DFT results

DFT-r2SCAN run on IrMg2O6Rh in R3 finished: per-axis rms displacement of Mg atoms from equilibrium at 0 K = 0.050 Å, per-axis rms displacement of Rh atoms from equilibrium at 0 K = 0.029 Å, per-axis rms displacement of Ir atoms from equilibrium at 0 K = 0.025 Å, per-axis rms displacement of O atoms from equilibrium at 0 K = 0.053 Å
r2SCAN+rVV10 run on AsGa3Se3 in Cm finished: per-axis rms displacement of Ga atoms from equilibrium at 0 K = 0.044 Å, per-axis rms displacement of As atoms from equilibrium at 0 K = 0.041 Å, per-axis rms displacement of Se atoms from equilibrium at 0 K = 0.045 Å
r2SCAN+rVV10 run on HgIn4P4S in R3m finished: per-axis rms displacement of Hg atoms from equilibrium at 0 K = 0.047 Å, per-axis rms displacement of In atoms from equilibrium at 0 K = 0.041 Å, per-axis rms displacement of P atoms from equilibrium at 0 K = 0.050 Å, per-axis rms displacement of S atoms from equilibrium at 0 K = 0.054 Å
r2SCAN+rVV10 run on AsGeP in C2 finished: per-axis rms displacement of Ge atoms from equilibrium at 0 K = 0.042 Å, per-axis rms displacement of As atoms from equilibrium at 0 K = 0.044 Å, per-axis rms displacement of P atoms from equilibrium at 0 K = 0.051 Å
r2SCAN+rVV10 run on Br4I3Nb3Se in P3m1 finished: per-axis rms displacement of Nb atoms from equilibrium at 0 K = 0.036 Å, per-axis rms displacement of Se atoms from equilibrium at 0 K = 0.040 Å, per-axis rms displacement of I atoms from equilibrium at 0 K = 0.040 Å, per-axis rms displacement of Br atoms from equilibrium at 0 K = 0.045 Å
DFT-r2SCAN run on As2BeGe in I-42d finished: per-axis rms displacement of Be atoms from equilibrium at 0 K = 0.066 Å, per-axis rms displacement of Ge atoms from equilibrium at 0 K = 0.039 Å, per-axis rms displacement of As atoms from equilibrium at 0 K = 0.039 Å
DFT-r2SCAN run on AsBeGeP in Cc finished: per-axis rms displacement of Be atoms from equilibrium at 0 K = 0.066 Å, per-axis rms displacement of Ge atoms from equilibrium at 0 K = 0.039 Å, per-axis rms displacement of As atoms from equilibrium at 0 K = 0.039 Å, per-axis rms displacement of P atoms from equilibrium at 0 K = 0.046 Å
DFT-r2SCAN run on CaGe4O9 in C2 finished: per-axis rms displacement of Ca atoms from equilibrium at 0 K = 0.052 Å, per-axis rms displacement of Ge atoms from equilibrium at 0 K = 0.035 Å, per-axis rms displacement of O atoms from equilibrium at 0 K = 0.056 Å
r2SCAN+rVV10 run on MgMn3Te4 in P-4m2 finished: per-axis rms displacement of Mg atoms from equilibrium at 0 K = 0.064 Å, per-axis rms displacement of Mn atoms from equilibrium at 0 K = 0.054 Å, per-axis rms displacement of Te atoms from equilibrium at 0 K = 0.045 Å
r2SCAN+rVV10 run on Cu2GeTe3 (copper germanium telluride) in Imm2 finished: per-axis rms displacement of Cu atoms from equilibrium at 0 K = 0.051 Å, per-axis rms displacement of Ge atoms from equilibrium at 0 K = 0.044 Å, per-axis rms displacement of Te atoms from equilibrium at 0 K = 0.039 Å
DFT-r2SCAN run on ZnAl2SeS3 in P1 finished: per-axis rms displacement of Zn atoms from equilibrium at 0 K = 0.048 Å, per-axis rms displacement of Al atoms from equilibrium at 0 K = 0.052 Å, per-axis rms displacement of Se atoms from equilibrium at 0 K = 0.043 Å, per-axis rms displacement of S atoms from equilibrium at 0 K = 0.052 Å
r2SCAN+rVV10 run on Cu2GeSTe3Zn in Cm finished: per-axis rms displacement of Cu atoms from equilibrium at 0 K = 0.052 Å, per-axis rms displacement of Zn atoms from equilibrium at 0 K = 0.050 Å, per-axis rms displacement of Ge atoms from equilibrium at 0 K = 0.042 Å, per-axis rms displacement of Te atoms from equilibrium at 0 K = 0.039 Å, per-axis rms displacement of S atoms from equilibrium at 0 K = 0.051 Å
DFT-r2SCAN run on Cu2GeMnS2Te2 in C2 finished: per-axis rms displacement of Cu atoms from equilibrium at 0 K = 0.054 Å, per-axis rms displacement of Mn atoms from equilibrium at 0 K = 0.052 Å, per-axis rms displacement of Ge atoms from equilibrium at 0 K = 0.042 Å, per-axis rms displacement of Te atoms from equilibrium at 0 K = 0.039 Å, per-axis rms displacement of S atoms from equilibrium at 0 K = 0.052 Å
DFT-r2SCAN run on Li3VO4·6H2O in R3 finished: per-axis rms displacement of Li atoms from equilibrium at 0 K = 0.089 Å, per-axis rms displacement of V atoms from equilibrium at 0 K = 0.045 Å, per-axis rms displacement of O atoms from equilibrium at 0 K = 0.071 Å, per-axis rms displacement of H atoms from equilibrium at 0 K = 0.130 Å
r2SCAN+U run on BaDyFe4O7 in P1 finished: per-axis rms displacement of Ba atoms from equilibrium at 0 K = 0.041 Å, per-axis rms displacement of Dy atoms from equilibrium at 0 K = 0.032 Å, per-axis rms displacement of Fe atoms from equilibrium at 0 K = 0.046 Å, per-axis rms displacement of O atoms from equilibrium at 0 K = 0.062 Å
r2SCAN+U run on O9P3W in Cc finished: per-axis rms displacement of W atoms from equilibrium at 0 K = 0.030 Å, per-axis rms displacement of P atoms from equilibrium at 0 K = 0.041 Å, per-axis rms displacement of O atoms from equilibrium at 0 K = 0.063 Å